Relaxed structures from a DFT study of Zn on Hf's site near the interface of amorphous HfO2 on amorphous InGa3Zn2O8

They can include metastable forms and reference structures, such as a clean host or a free molecule. Learned potentials proposed many of the starting structures, and made any amorphous part.

A periodic cell (Ga30Hf39In10O160Zn21), relaxed in r2SCAN:
260
Lattice="11 0 0 0 11 0 0 0 25.96" pbc="T T T"
Ga 0.904 4.783 0.215
O 0.78 1.202 0.333
O 5.839 8.809 0.333
Ga 1.763 9.217 0.463
O 4.158 0.001 0.618
O 0.606 7.792 0.602
O 4.521 5.654 0.723
O 10.153 5.661 0.82
O 3.357 8.323 0.89
Zn 4.792 1.81 1.033
In 9.725 2.39 1.113
O 7.883 9.741 1.359
Zn 7.226 7.854 1.586
Zn 7.377 0.664 1.702
O 1.775 5.427 1.727
O 7.234 5.851 1.744
In 9.921 9.754 1.847
Ga 4.643 9.617 1.873
O 1.058 10.229 1.898
Ga 1.459 1.204 2.088
O 6.172 2.634 2.138
Zn 5.713 4.582 2.08
O 3.175 1.986 2.197
Ga 0.341 6.79 2.238
O 0.563 2.897 2.343
O 9.366 0.791 2.449
O 9.485 7.671 2.416
In 3.366 6.739 2.51
O 8.845 3.606 2.583
Ga 8.915 5.468 2.583
Zn 2.686 3.791 2.684
O 5.178 7.932 2.86
O 5.873 10.976 2.859
O 1.603 7.815 3.133
O 3.458 10.055 3.328
O 4.226 4.892 3.383
O 10.618 5.606 3.512
Zn 4.08 0.877 3.648
Zn 7.467 2.757 3.618
Ga 1.638 9.621 3.696
Ga 0.235 3.939 3.855
O 1.235 0.668 4.013
O 10.253 9.678 4.081
O 8.207 6.044 4.302
Ga 6.785 10.609 4.407
In 10.106 0.778 4.481
In 9.092 7.943 4.497
O 1.948 4.054 4.587
O 7.123 8.844 4.645
Ga 5.474 7.864 4.662
O 8.01 0.985 4.882
O 3.323 6.806 4.91
O 10.296 2.892 5.037
O 6.603 3.553 5.102
O 3.762 1.847 5.23
Ga 3.446 4.989 5.171
Ga 7.197 5.192 5.53
O 1.671 9.316 5.564
O 5.843 6.41 5.688
O 5.895 0.181 5.915
In 1.919 1.299 5.964
Zn 5.062 2.877 6.134
Ga 2.736 7.981 6.148
O 4.558 8.669 6.295
O 10.841 0.358 6.536
O 9.754 7.903 6.466
Zn 0.015 9.36 6.581
Ga 7.441 1.101 6.715
Ga 10.461 3.388 6.794
O 4.069 4.476 6.851
Ga 4.713 10.379 7.044
O 1.089 2.677 7.307
O 10.517 5.134 7.312
O 7.907 5.222 7.264
O 3.023 0.046 7.372
Zn 5.633 7.235 7.38
O 6.306 2.305 7.547
O 9.087 2.321 7.546
Ga 9.115 6.621 7.609
O 1.994 7.452 7.742
O 8.31 10.759 7.733
Ga 9.928 0.62 8.182
O 7.362 7.673 8.225
Zn 0.902 5.89 8.3
In 7.694 3.613 8.633
O 0.36 9.88 8.637
O 5.744 10.439 8.559
Ga 4.221 4.68 8.774
Ga 7.404 9.46 8.811
O 4.521 6.657 8.863
Ga 2.174 10.378 8.869
Zn 1.758 2.695 9.029
Zn 5.448 1.528 9.15
O 3.766 2.905 9.187
O 10.183 6.936 9.199
Ga 2.82 7.412 9.468
O 3.431 9.199 9.548
O 6.027 4.647 9.601
O 2.334 5.513 9.643
O 1.956 0.807 9.973
O 9.884 1.045 10.008
Ga 10.694 8.74 9.98
O 7.15 2.093 10.061
O 8.919 9.375 10.09
In 6.312 6.693 10.163
O 8.851 4.218 10.426
O 6.376 8.903 10.468
O 1.292 7.912 10.619
Ga 9.531 5.933 10.673
Ga 4.798 9.928 10.667
O 4.828 0.746 10.786
O 1.104 3.189 10.761
Ga 8.299 1.017 11.001
Zn 0.461 0.547 11.111
In 3.308 2.054 11.218
O 8.126 6.926 11.179
Ga 1.806 4.838 11.44
Zn 7.149 3.559 11.468
Ga 7.915 8.9 11.636
O 3.517 4.085 11.743
O 10.944 5.404 11.712
O 5.025 6.756 11.823
O 0.062 9.702 11.881
In 10.202 3.271 12.051
O 7.707 10.767 12.201
O 4.364 9.425 12.372
O 8.29 2.207 12.491
Ga 4.709 5.152 12.543
Ga 1.097 8.147 12.514
O 10.931 1.414 12.78
O 2.083 6.446 12.864
O 2.785 1.075 12.976
O 6.26 4.255 12.95
Zn 5.606 8.153 13.129
O 1.244 3.831 13.319
O 7.49 8.355 13.308
O 10.544 7.476 13.435
Zn 10.365 10.576 13.441
Zn 3.396 10.327 13.671
O 9.653 4.332 13.866
Hf 0.234 5.6 13.916
Hf 7.401 0.922 14.074
Hf 1.482 2.033 14.123
O 2.018 8.75 14.117
O 4.362 5.36 14.412
Zn 8.871 7.618 14.384
O 5.672 2.132 14.666
Hf 3.172 7.04 14.7
O 8.95 10.815 14.71
O 4.9 8.078 14.944
O 0.637 0.143 15.028
Hf 5.848 4.124 15.006
O 6.115 10.719 15.247
O 8.379 2.255 15.359
O 1.714 5.722 15.389
O 2.888 2.46 15.562
O 3.316 10.647 15.59
O 0.161 2.611 15.719
O 7.418 5.141 15.668
O 10.199 5.947 15.736
Hf 9.26 4.144 15.935
O 7.955 8.051 15.991
Hf 9.929 1.022 16.084
Hf 4.593 1.099 16.102
Hf 1.474 9.629 16.181
Hf 6.167 8.963 16.372
O 2.69 7.755 16.581
O 0.05 8.143 16.633
O 5.457 3.969 17.001
Hf 0.852 6.321 17.096
Hf 1.79 3.046 17.218
O 10.361 10.449 17.248
O 10.982 4.287 17.429
O 5.474 7.209 17.492
O 5.944 1.23 17.606
Hf 9.175 8.568 17.575
Hf 6.817 5.645 17.748
O 8.447 4.294 17.848
O 7.604 9.847 17.8
O 9.462 1.776 17.934
O 3.523 1.966 17.93
O 2.21 10.025 17.944
O 2.317 4.87 18.003
O 5.013 9.711 17.959
O 1.06 1.636 18.413
Hf 3.708 8.101 18.415
O 8.251 6.96 18.451
Hf 5.321 2.86 18.793
O 1.7 7.473 18.905
Hf 9.966 3.513 19.061
Hf 10.119 0.207 19.197
O 10.811 5.966 19.201
Hf 6.452 10.932 19.224
Hf 2.742 0.493 19.3
O 10.182 9.02 19.299
O 6.08 4.826 19.423
O 3.844 6.467 19.743
O 6.955 2.118 19.801
Hf 1.859 5.546 19.904
O 4.697 0.913 19.991
O 3.285 9.412 20.094
O 0.791 3.773 20.203
Zn 8.883 6.312 20.164
O 8.341 10.801 20.182
O 0.871 10.852 20.226
Hf 0.923 8.81 20.408
O 9.921 1.903 20.467
O 4.238 3.417 20.455
O 8.963 4.422 20.579
O 0.074 6.619 20.563
O 6.16 9.597 20.854
O 2.454 1.594 21.094
Hf 4.774 5.269 21.188
Hf 7.59 3.161 21.386
O 8.193 7.517 21.434
Hf 0.613 2.152 21.5
O 2.528 5.5 21.793
Hf 4.398 9 21.805
O 10.365 9.381 21.834
Hf 8.2 9.499 21.766
Hf 4.244 1.962 22.035
O 6.693 4.879 22.002
O 5.252 7.1 22.038
O 2.149 8.244 22.006
O 4.295 10.886 22.491
O 6.233 2.067 22.576
O 4.287 3.98 22.936
O 8.677 2.714 23.035
Hf 7.123 6.702 22.965
O 0.499 3.352 23.083
O 0.519 0.833 23.189
Hf 1.734 6.663 23.226
O 7.069 8.686 23.443
O 8.775 10.53 23.477
O 8.93 5.971 23.746
Hf 10.817 10.009 23.715
O 0.231 7.996 23.819
O 3.253 1.607 23.992
Hf 9.749 4.155 23.993
O 4.237 8.792 23.962
Hf 7.106 2.078 24.506
O 0.411 5.622 24.512
O 3.171 6.318 24.476
Hf 1.362 2.065 24.645
O 5.921 5.986 24.573
Hf 4.023 10.738 24.55
O 6.163 0.17 24.718
O 1.916 10.11 24.829
Hf 4.202 4.414 24.872
Hf 7.665 9.742 25.172
O 8.132 3.789 25.268
Hf 10.074 7.225 25.313
O 5.448 2.908 25.402
Hf 4.664 7.431 25.428
O 10.77 3.331 25.542
O 2.392 3.74 25.473
O 9.858 9.466 25.513
O 8.097 7.549 25.636
Zn 7.456 5.514 25.799
O 8.252 1.127 25.921

A periodic cell (Ga30Hf39In10O160Zn21, charge +2), relaxed in r2SCAN:
260
Lattice="11 0 0 0 11 0 0 0 25.96" pbc="T T T"
Ga 0.882 4.765 0.151
O 0.594 1.225 0.375
Ga 1.802 9.228 0.532
O 4.507 5.668 0.707
O 0.631 7.819 0.656
O 4.299 10.924 0.657
O 10.22 5.726 0.878
O 3.484 8.391 0.881
Zn 4.725 1.832 1.007
In 9.688 2.377 1.085
O 7.622 9.856 1.333
O 7.205 5.805 1.614
Zn 7.23 0.756 1.741
O 1.81 5.403 1.665
Zn 7.082 7.881 1.788
In 9.739 9.76 1.826
O 0.976 10.227 1.901
Zn 5.7 4.529 2.027
Ga 1.359 1.208 2.117
O 6.192 2.564 2.139
Ga 4.49 9.711 2.095
O 3.116 1.95 2.179
Ga 0.477 6.688 2.21
O 9.06 7.722 2.309
O 0.542 2.948 2.366
In 3.441 6.706 2.432
O 9.279 0.789 2.464
Ga 8.874 5.516 2.509
O 8.846 3.638 2.561
Zn 2.631 3.772 2.696
O 5.226 8.015 2.841
O 5.742 0.006 3.01
O 1.667 7.784 3.099
O 4.237 4.87 3.361
O 10.56 5.717 3.509
O 3.303 10.095 3.452
Zn 7.497 2.795 3.643
Zn 4.003 0.937 3.715
Ga 1.46 9.583 3.713
Ga 0.163 4.004 3.864
O 1.14 0.682 4.03
O 10.267 9.594 3.985
O 8.12 6.011 4.238
In 10.049 0.755 4.489
O 1.896 4.228 4.544
In 9.034 7.899 4.475
Ga 6.722 10.611 4.505
Ga 5.413 7.842 4.704
O 7.075 8.843 4.693
O 7.984 0.964 4.929
O 3.449 6.891 4.87
O 10.248 2.921 5.034
O 6.579 3.515 5.13
Ga 3.451 5.039 5.152
O 3.648 1.918 5.271
Ga 7.184 5.165 5.535
O 1.593 9.28 5.576
O 5.862 6.405 5.724
O 5.855 0.23 6.006
In 1.852 1.205 6.004
Ga 2.747 8.012 6.141
Zn 5.008 2.88 6.173
O 9.713 7.877 6.441
O 4.559 8.685 6.35
O 10.777 0.302 6.53
Zn 10.991 9.297 6.669
Ga 7.433 1.14 6.766
Ga 10.43 3.386 6.799
O 4.033 4.514 6.846
Ga 4.708 10.377 7.128
O 1.018 2.602 7.334
O 10.52 5.127 7.319
O 7.917 5.203 7.256
O 2.996 0.005 7.397
Zn 5.653 7.231 7.41
O 9.045 2.312 7.547
O 6.266 2.337 7.594
Ga 9.11 6.609 7.62
O 2.012 7.447 7.73
O 8.275 10.769 7.783
Ga 9.91 0.621 8.193
Zn 0.913 5.887 8.29
O 7.379 7.662 8.255
In 7.686 3.636 8.664
O 0.364 9.857 8.654
O 5.724 10.441 8.659
Ga 4.201 4.703 8.782
O 4.531 6.676 8.89
Ga 7.431 9.444 8.858
Ga 2.168 10.367 8.918
Zn 1.744 2.687 9.031
Zn 5.431 1.593 9.195
O 3.761 2.908 9.184
O 10.187 6.926 9.206
Ga 2.827 7.416 9.468
O 6.012 4.659 9.61
O 2.346 5.509 9.632
O 3.433 9.204 9.602
O 1.944 0.811 9.991
O 9.892 1.046 10.014
Ga 10.707 8.72 10.007
O 7.146 2.088 10.088
O 8.947 9.362 10.123
In 6.317 6.693 10.197
O 8.855 4.21 10.433
O 6.424 8.89 10.5
O 1.304 7.893 10.629
Ga 4.863 9.955 10.625
Ga 9.537 5.923 10.682
O 4.813 0.785 10.801
O 1.144 3.193 10.781
Ga 8.316 1.005 11.014
Zn 0.457 0.52 11.136
In 3.269 2.082 11.244
O 8.137 6.914 11.217
Ga 1.818 4.864 11.448
Zn 7.172 3.549 11.51
O 3.531 4.115 11.741
O 10.944 5.39 11.728
Ga 7.964 8.871 11.681
O 5.026 6.818 11.862
O 0.073 9.688 11.902
In 10.231 3.255 12.074
O 7.739 10.747 12.222
O 4.544 9.541 12.399
O 8.318 2.201 12.493
Ga 4.719 5.186 12.543
Ga 1.119 8.146 12.528
O 10.933 1.386 12.804
O 6.284 4.32 12.942
O 2.09 6.431 12.868
O 2.781 1.053 12.981
Zn 5.666 8.175 13.17
O 1.225 3.81 13.341
O 7.561 8.34 13.378
O 10.575 7.488 13.462
Zn 10.373 10.54 13.485
Zn 3.499 10.366 13.687
O 9.645 4.319 13.897
Hf 0.232 5.601 13.928
Hf 7.41 0.886 14.075
Hf 1.485 2.012 14.143
O 2.115 8.765 14.079
O 4.349 5.355 14.409
O 5.709 2.108 14.52
Zn 8.921 7.582 14.519
Hf 3.182 7.022 14.711
O 8.959 10.787 14.764
Hf 5.814 4.091 14.992
O 4.909 8.093 14.953
O 0.616 0.101 15.082
O 6.146 10.74 15.28
O 8.38 2.253 15.383
O 1.682 5.751 15.395
O 2.897 2.485 15.543
O 3.382 10.721 15.593
O 0.204 2.527 15.748
O 10.118 6.006 15.725
O 7.335 5.115 15.78
Hf 9.188 4.159 15.916
Hf 9.907 1.014 16.134
Hf 4.658 1.239 16.103
O 7.925 7.969 16.124
Hf 1.612 9.647 16.142
Hf 6.157 8.994 16.43
O 2.693 7.776 16.594
O 0.043 8.256 16.601
O 5.232 3.537 16.801
Hf 0.787 6.402 17.098
Hf 1.859 3.089 17.223
O 10.997 4.192 17.231
O 10.235 10.521 17.424
O 5.465 7.234 17.49
Hf 9.199 8.671 17.619
O 5.949 1.164 17.653
Hf 6.972 5.853 17.818
O 7.577 9.875 17.827
O 8.493 4.393 17.914
O 2.182 10.138 17.931
O 3.492 1.923 17.952
O 9.48 1.874 17.965
O 2.239 4.918 18.041
O 5.023 9.673 18.061
Hf 3.683 8.12 18.441
O 1.025 1.836 18.56
O 8.282 7.101 18.632
Hf 5.34 2.849 18.776
O 10.741 5.811 18.844
O 1.615 7.555 18.932
Hf 10.066 3.63 19.003
O 5.961 4.866 19.209
Hf 10.063 0.336 19.291
Hf 2.7 0.548 19.336
Hf 6.43 10.922 19.274
O 10.195 8.892 19.415
O 3.806 6.545 19.721
O 6.968 2.155 19.832
Hf 1.727 5.662 19.94
O 4.679 0.906 20.028
Zn 9.596 6.815 20.139
O 3.214 9.447 20.121
O 8.345 10.82 20.228
O 0.705 3.903 20.331
O 0.803 10.93 20.268
O 4.252 3.401 20.412
O 9.796 2.097 20.539
O 8.893 4.7 20.498
Hf 0.994 8.847 20.524
O 6.194 9.6 20.928
O 2.423 1.66 21.137
Hf 4.728 5.26 21.09
O 0.424 6.854 21.195
Hf 0.583 2.22 21.531
Hf 7.716 3.066 21.459
O 8.361 7.475 21.461
O 2.652 5.517 21.725
Hf 4.38 9.01 21.85
Hf 8.201 9.469 21.8
O 9.273 4.693 21.902
O 6.648 4.792 21.886
O 10.376 9.46 21.92
Hf 4.253 1.966 22.003
O 5.307 7.1 21.993
O 2.31 8.4 22.17
O 6.267 2.071 22.547
O 4.245 10.905 22.514
Hf 7.131 6.594 22.812
O 4.259 3.914 22.879
Hf 1.642 6.703 23.044
O 0.477 0.832 23.209
O 8.689 2.509 23.183
O 0.524 3.343 23.154
O 7.206 8.572 23.466
O 8.716 10.57 23.502
Hf 10.713 10.064 23.762
Hf 9.672 4.186 23.911
O 0.294 8.093 23.928
O 3.209 1.633 24.036
O 4.321 8.845 24.001
O 8.667 6.142 24.29
O 0.335 5.665 24.45
O 5.837 5.862 24.445
O 3.132 6.297 24.369
Hf 7.084 2.072 24.508
Hf 3.933 10.771 24.559
O 6.07 0.189 24.672
Hf 1.301 2.055 24.668
Hf 4.131 4.398 24.766
O 1.913 10.2 24.942
Hf 7.503 9.845 25.136
O 8.101 3.738 25.24
Hf 10.165 7.22 25.323
Hf 4.658 7.365 25.34
O 5.401 2.938 25.428
O 10.69 3.377 25.506
O 2.336 3.728 25.464
O 9.581 9.241 25.544
Zn 7.26 5.376 25.717
O 8.188 1.078 25.92
O 6.388 8.213 25.912

A periodic cell (Ga30Hf39In10O160Zn21, charge +3, net moment 1 μB), relaxed in r2SCAN:
260
Lattice="11 0 0 0 11 0 0 0 25.96" pbc="T T T"
Ga 0.895 4.786 0.2
O 0.591 1.226 0.382
Ga 1.821 9.256 0.548
O 4.521 5.687 0.725
O 4.301 10.938 0.657
O 0.575 7.917 0.768
O 3.489 8.397 0.888
Zn 4.709 1.853 0.983
O 10.233 5.762 0.961
In 9.694 2.373 1.116
O 7.58 9.9 1.297
Zn 7.192 0.795 1.721
O 1.834 5.427 1.696
O 7.202 5.803 1.656
Zn 7.075 7.856 1.78
In 9.789 9.762 1.81
O 1.032 10.27 1.924
Ga 1.381 1.229 2.12
O 6.192 2.563 2.141
Zn 5.703 4.529 2.058
Ga 4.505 9.723 2.085
O 3.132 1.971 2.184
Ga 0.521 6.699 2.267
O 8.98 7.791 2.299
O 0.553 2.959 2.395
In 3.479 6.719 2.441
O 9.256 0.757 2.456
Ga 8.894 5.507 2.519
O 8.851 3.632 2.584
Zn 2.647 3.782 2.729
O 5.255 8.034 2.842
O 5.781 0.024 2.999
O 1.716 7.8 3.137
O 4.254 4.874 3.382
O 3.353 10.111 3.473
O 10.569 5.747 3.553
Zn 4.035 0.959 3.712
Zn 7.503 2.793 3.664
Ga 1.503 9.606 3.722
Ga 0.178 4.023 3.892
O 1.154 0.695 4.04
O 10.292 9.588 3.971
O 8.133 6.022 4.24
In 10.065 0.752 4.488
In 9.035 7.913 4.477
Ga 6.74 10.625 4.509
O 1.908 4.255 4.567
Ga 5.43 7.854 4.71
O 7.086 8.86 4.71
O 8.002 0.979 4.927
O 3.484 6.905 4.876
O 10.256 2.922 5.037
O 6.591 3.519 5.146
Ga 3.473 5.054 5.171
O 3.663 1.936 5.264
Ga 7.201 5.171 5.537
O 1.621 9.31 5.585
O 5.88 6.41 5.722
O 5.87 0.249 6.006
In 1.871 1.21 5.999
Ga 2.767 8.028 6.133
Zn 5.018 2.885 6.184
O 9.729 7.882 6.437
O 4.579 8.697 6.36
O 10.78 0.304 6.527
Zn 0.004 9.302 6.657
Ga 7.453 1.156 6.765
Ga 10.437 3.381 6.801
O 4.049 4.519 6.862
Ga 4.722 10.393 7.122
O 1.03 2.601 7.328
O 10.53 5.124 7.308
O 7.929 5.204 7.261
O 3.014 0.025 7.397
Zn 5.662 7.231 7.408
O 6.276 2.34 7.605
O 9.052 2.312 7.552
Ga 9.127 6.608 7.61
O 2.027 7.447 7.714
O 8.282 10.774 7.778
Ga 9.921 0.616 8.193
O 7.396 7.664 8.239
Zn 0.937 5.88 8.255
O 0.375 9.86 8.644
In 7.696 3.638 8.667
O 5.729 10.467 8.667
Ga 4.213 4.694 8.791
Ga 7.456 9.441 8.841
O 4.553 6.676 8.894
Ga 2.18 10.359 8.902
Zn 1.773 2.658 9.013
Zn 5.449 1.595 9.204
O 3.796 2.874 9.176
O 10.202 6.921 9.195
Ga 2.846 7.41 9.445
O 6.023 4.651 9.618
O 2.373 5.491 9.594
O 3.45 9.198 9.582
O 1.97 0.793 9.992
O 9.903 1.049 10.017
Ga 10.723 8.709 9.984
O 7.154 2.076 10.091
O 8.966 9.365 10.105
In 6.343 6.685 10.18
O 8.866 4.197 10.436
O 6.447 8.878 10.474
O 1.325 7.885 10.601
Ga 4.893 9.944 10.571
Ga 9.563 5.912 10.672
O 4.847 0.776 10.822
O 1.182 3.175 10.761
Ga 8.322 0.985 11.014
Zn 0.473 0.499 11.122
In 3.276 2.077 11.239
O 8.162 6.907 11.202
Ga 1.847 4.859 11.41
Zn 7.209 3.541 11.526
O 3.562 4.119 11.681
O 10.984 5.366 11.686
Ga 7.989 8.869 11.656
O 5.069 6.807 11.864
O 0.084 9.677 11.887
In 10.269 3.225 12.032
O 7.738 10.729 12.22
O 4.591 9.549 12.366
O 8.339 2.174 12.494
Ga 4.734 5.172 12.526
Ga 1.125 8.124 12.493
O 10.988 1.383 12.796
O 2.114 6.416 12.833
O 2.827 1.048 12.979
O 6.249 4.232 12.954
Zn 5.693 8.166 13.153
O 1.282 3.793 13.319
O 7.581 8.319 13.346
O 10.59 7.455 13.407
Zn 10.413 10.552 13.476
Zn 3.457 10.316 13.624
O 9.679 4.302 13.823
Hf 0.268 5.575 13.887
O 2.114 8.742 14.04
Hf 7.431 0.874 14.088
Hf 1.539 2.014 14.144
O 4.32 5.32 14.381
Zn 8.967 7.577 14.487
O 5.71 2.075 14.671
Hf 3.186 7.005 14.688
O 8.991 10.812 14.74
O 4.932 8.036 14.929
Hf 5.768 4.068 14.993
O 0.647 0.114 15.079
O 6.176 10.676 15.282
O 8.418 2.259 15.357
O 1.704 5.719 15.368
O 2.987 2.459 15.546
O 3.38 10.609 15.545
O 7.331 5.136 15.597
O 10.154 5.994 15.669
O 0.28 2.553 15.763
Hf 9.136 4.21 15.823
Hf 9.939 1.046 16.125
Hf 4.638 1.055 16.123
O 7.99 8.017 16.066
Hf 1.592 9.615 16.124
Hf 6.182 8.919 16.419
O 2.693 7.747 16.575
O 0.052 8.228 16.584
O 5.445 3.944 17
Hf 0.815 6.38 17.07
Hf 1.873 3.052 17.22
O 10.956 4.168 17.23
O 10.162 10.489 17.354
O 5.474 7.206 17.512
O 5.969 1.207 17.633
Hf 9.228 8.622 17.618
O 8.429 4.397 17.787
Hf 6.719 5.598 17.759
O 3.533 1.925 17.921
O 7.538 9.711 17.915
O 2.188 10.098 17.903
O 9.464 1.844 17.958
O 2.233 4.889 18.025
O 4.98 9.706 17.967
Hf 3.652 8.131 18.441
O 1.067 1.729 18.48
O 8.267 6.873 18.573
Hf 5.292 2.84 18.821
O 10.72 5.761 18.753
O 1.584 7.526 18.912
Hf 9.967 3.587 19.02
Hf 10.077 0.266 19.272
Hf 2.677 0.513 19.333
Hf 6.409 10.929 19.264
O 5.964 4.827 19.388
O 10.175 8.953 19.384
O 3.774 6.532 19.715
O 6.919 2.123 19.835
Hf 1.706 5.636 19.927
O 4.645 0.905 20.012
O 3.212 9.416 20.101
O 8.316 10.828 20.187
O 0.672 3.871 20.28
O 0.819 10.867 20.258
O 4.199 3.398 20.442
O 8.813 4.5 20.404
Zn 9.483 6.427 20.42
O 9.854 1.99 20.5
Hf 0.926 8.794 20.515
O 6.139 9.655 20.928
O 2.378 1.647 21.122
Hf 4.681 5.285 21.151
O 0.382 6.811 21.179
O 8.16 7.573 21.287
Hf 7.615 3.167 21.393
Hf 0.55 2.229 21.544
O 2.599 5.511 21.731
Hf 8.144 9.503 21.762
Hf 4.354 8.993 21.851
O 10.32 9.44 21.917
Hf 4.201 1.965 22.015
O 6.564 4.8 21.959
O 5.303 7.115 22.009
O 2.278 8.384 22.166
O 9.085 5.428 22.437
O 4.185 10.902 22.511
O 6.204 2.075 22.564
Hf 7.215 6.582 22.808
O 4.197 3.92 22.9
Hf 1.594 6.706 23.046
O 8.651 2.704 23.084
O 0.456 0.853 23.228
O 0.429 3.383 23.165
O 7.244 8.582 23.476
O 8.694 10.646 23.489
Hf 10.677 10.082 23.745
O 0.263 8.11 23.947
O 3.167 1.647 24.041
Hf 9.632 4.242 24.022
O 4.332 8.861 24.007
O 3.11 6.32 24.381
Hf 7.048 2.097 24.462
O 0.325 5.707 24.535
O 5.819 5.881 24.454
O 8.581 6.272 24.546
Hf 3.904 10.786 24.55
O 6.055 0.216 24.654
Hf 1.266 2.097 24.68
Hf 4.117 4.421 24.774
O 1.915 10.191 24.944
Hf 7.499 9.88 25.083
O 8.079 3.72 25.301
Hf 4.652 7.374 25.319
O 5.395 2.943 25.411
Hf 10.171 7.268 25.393
O 2.335 3.745 25.485
O 10.713 3.408 25.592
O 9.578 9.313 25.555
Zn 7.201 5.37 25.758
O 8.15 1.084 25.933
O 6.389 8.26 25.953
